Formula  Space group  Case  Functional  Remark  EA [eV]
InGa2P3  #186  (10-10) slab, 10.2 Å film  AM05  -  3.75
WMoS4  #8  nanosheet, 1 layer  HSE06@PBE  -  3.62
KAgBr2  P-3m1  (10-10) surface, 14.7 Å film  PBE+D3  -  3.34
boron arsenide  #194  nanosheet, 4 layers  rev-vdW-DF2  -  5.09
In2Al3P5  Imm2  (100) surface, 8.0 Å film  HSE06  -  3.91
Ge3Si  #186  (10-10) slab, 13.9 Å film, hydrogen-capped  LDA  -  3.95
rock-salt scandium nitride  #225  (001) slab, 9.0 Å film  PBE  -  3.43
Li2TaNbO6  #148  (11-20) slab, 10.4 Å film  revPBE  doubtful: the cells may differ in a second way, such as a distortion that only some of them made, so their differences needn't come from the stated change  3.35